Calculated properties

formula & symmetry & case & functional & substitution energy E_sub [eV] \\
\hline
CoPt4Ni3Si8 & Pm & Zn substituting for Pt (site 1 of 4), 1 in 8 & r2SCAN meta-GGA & 2.48 \\